Simulation summary

* HfTi4NbN6 (P3m1), Mn_Ti (site 1 of 4), 1 in every 16 substituted: HSE06 (remark: doubtful: it includes the strain energy of another functional's geometry) substitutional energy 2.8 eV
* Fe2Pt2Ni5, (100) surface slab, ~12 Å thick, indexed on the ordered crystal's axes, outermost Ni replaced by Pd: HSE06 total magnetic moment per atom 1.1 μ_B/atom
* Y2CoAl4Ge2 (I4/mmm), (001)-oriented surface, slab thickness = 9.7 Å: vdW-DF-C09 (remark: doubtful: it includes the strain energy of another functional's geometry) E_surf 1.3 J/m^2
* rutile VO2, Ti_V, 1 in every 8 substituted: r²SCAN lattice parameter a 4.545 Å, cell length c 2.855 Å, ⟨d⟩ from the doped site to its 6 NNs 1.955 Å, lattice volume change on a per-atom basis 1.083 %
* Hf4AuSnN2 (P-6m2), (11-20)-oriented surface, slab thickness = 8.1 Å: r²SCAN vacuum work function 3.6 eV
* WIr2Al8 (Immm), (001)-oriented surface, slab thickness = 5.5 Å: GGA-PBEsol E_surf 2.0 J/m^2
* La2GaSb4 (P-4m2), neutral Ga_La, calculated in a cell of 28 atoms: r²SCAN mean density of states in a window of roughly ±0.4 eV centred on EF 0.241 states/eV per atom
* Cs3K2AuAs2, (11-20) surface slab, ~9 Å thick, indexed on the ordered crystal's axes, outermost Au replaced by In: r²SCAN VBM depth below vacuum 2.5 eV
* Ba2OHI (C2/m), (100)-oriented surface, slab thickness = 12.2 Å: HISS VBM depth below vacuum 5.6 eV
* Na2Li2HfO4 (C2/m), neutral Vac_O (4-fold site), calculated in a cell of 27 atoms: r²SCAN average outward displacement of the defect's nearest neighbors 0.097 Å, greatest distance moved by any host atom 0.116 Å
* Ru4NiAl4Ge (Cm): PET-OMat-S (machine-learned potential) E_f -0.6 eV/atom
* BaN3Cl (P2_1/m), (010)-oriented surface, slab thickness = 6.7 Å: HISS VBM depth below vacuum 6.8 eV
* CaIrB (C2/m): r²SCAN mean density of states in a window of roughly ±0.4 eV centred on EF 0.267 states/eV per atom
* NaBa3Ta2O9 (P-3m1), S substituting for O (next to 2 Ta), 1 in 18: GGA-PBEsol mean density of states in a window of roughly ±0.4 eV centred on EF 0.586 states/eV per atom
* MnCo4In (F-43m), neutral Co_Mn, calculated in a cell of 24 atoms: GGA-PBEsol mean density of states in a window of roughly ±0.4 eV centred on EF 1.229 states/eV per atom, spin polarization near EF -53.82 %, net spin magnetisation per cell 34.24 Bohr magnetons, highest spin moment of any atom 3.343 Bohr magnetons
* Na2LaSbTeS3 (Pm): PET-OMAD-S (machine-learned potential) incompressibility 28 GPa
* ScCuIn (P6_3/mmc), (11-20)-oriented surface, slab thickness = 6.7 Å: HISS calculated electronic band gap 0.0 eV
* Fr2TlRhF6 (Fm-3m), (110) surface, 6.5 Å film: TM VBM depth below vacuum 4.5 eV
* MgLa3Al (Cmcm), (001)-oriented surface, slab thickness = 5.4 Å: BLYP mean density of states in a window of roughly ±0.2 eV centred on EF 1.198 states/eV per atom
* HfZrW2C4 (C2/m), neutral Hf vacancy, 32-atom cell: HSE06 mean density of states in a window of roughly ±0.4 eV centred on EF 0.136 states/eV per atom
* TiRh3 (Pm-3m), Au substituting for Rh, 1 in 24: r²SCAN lattice parameter a 3.829 Å, ⟨d⟩ from the doped site to its 12 NNs 2.746 Å, lattice volume change on a per-atom basis 0.693 %
* Co8NiB2Si4 (I-42m), neutral Ni_Co, pure-element reservoirs, 30-atom supercell: HSE06 (remark: doubtful: it includes the strain energy of another functional's geometry) formation enthalpy -0.7 eV
* SrCd2As2 (P-3m1): r²SCAN calculated widest gap in the density of states around EF 0.656 eV, calculated energy of the lowest unoccupied state relative to the highest occupied state 0.656 eV
* FeCo6Ni2 (Immm), (001)-oriented surface, slab thickness = 10.5 Å: GGA-PBEsol vacuum work function 4.8 eV